Computed values

[rev-vdW-DF2] Ge2TeI2 [R-3m]: formation energy = -0.23 eV per atom